| compound | symmetry | case | theory | density of states within about 0.4 eV of the Fermi level [states/eV per atom] |
|---|---|---|---|---|
| Ti3W3Ir2 intermetallic | Pmm2, no. 25 | Ta at the W position (Ta_W) (site 1 of 2), with 8.33% tantalum | r2SCAN | 0.660 |